First-principles data

PET-MAD-S 1.6 (machine-learned potential) gives N3NbTi2 in No. 139 (+2.4% biaxial strain in the (001) plane) a strain energy of 20.64 meV per atom and an average in-plane stress (σ_xx + σ_yy)/2 (tensile > 0) of 12.99 GPa.

GGA-PBE predicts that Ga2AlAs3 in Imm2 has a bulk modulus of 63 GPa.

PBEsol+D3(BJ) gives Ge2O6Sn in No. 21 a calculated minimum vertical band gap of 2.293 eV.

MACE-MPA-0 (machine-learned potential) gives SmTiO2S in P4/mmm a lowest zone-center optical phonon frequency (negative if imaginary) of -192.9 cm-1.

GGA-PBEsol predicts that Fe3PtSeTe3 in No. 156 (remark: doubtful) has a formation energy from the elements of -0.02 eV/atom.

GGA-PBEsol predicts that CGeSi in No. 156 has a V/N of 13.7 Å^3/atom.

non-SCC DFTB+LJ (tight binding) gives h-BN in P63/mmc (+1.6% uniaxial strain along [1-100], other dimensions held) an electron effective mass of 0.59 m_0.

PBE+D3(BJ) gives BiSbTe3 in R3m (-1.5% biaxial strain in the (0001) plane) a lowest zone-center optical phonon frequency (negative if imaginary) of 46.54 cm-1.

vdW-DF-C09 predicts that Li4Fe3CoS8 in R-3m has a calculated VBM–CBM gap of 0.00 eV.

GGA-PBE predicts that Al3As2PO12 in C2 (+1.6% uniaxial strain along [001], other dimensions held) has a strain energy of 0.591 meV per atom and an axial stress under uniaxial loading (tensile positive) of 1.195 GPa.

PBE+D3 predicts that O2SnZn in No. 99 has an electron effective mass of 0.51 m_0.

GGA-PBEsol predicts that Au3In in No. 221 has a DOS near E_F (about ±0.2 eV) of 0.314 states/eV per atom and a relative energy E_rel (reference: P-3m1 structure) of -108.9 meV per atom.

GGA-PBE predicts that GeSiTi in No. 15 (+1% uniaxial strain along [001]) has a DOS near E_F (about ±0.2 eV) of 0.384 states/eV per atom, a strain energy of 1.250 meV per atom and an axial stress under uniaxial loading (tensile positive) of 2.702 GPa.

HSE gives Cu2O in No. 224 (+3% uniaxial strain along [111]) a calculated minimum vertical band gap of 2.007 eV. Experiment gives unstrained Cu2O (cuprite, Pn-3m) a band gap of 2.1 eV.

LAK predicts that NiSi4V3 in No. 146 (remark: doubtful: it includes the strain energy of another functional's geometry) has a formation energy from the elements of -0.32 eV/atom.

PW91 predicts that Hf2SSeTe2 in No. 156 (P3m1 order with 20% unlike pairs) has a DOS near E_F (about ±0.4 eV) of 0.217 states/eV per atom.